## Fe9PtPd2 [Cmmm], [100]–[010] shear strain: +3.6%
EAM (force field) results
energy relative to the unstrained cell: 0.910 meV/atom
shear stress: 0.644 GPa